First-principles data

Fe1 Ru1 Se2 Te2 (P2/m, #10) (+0.5% (100) biaxial strain) was studied in DFT-PBE (remark: doubtful), where its lowest optical phonon frequency at Γ (imaginary shown as negative) equals 107.8 cm⁻¹.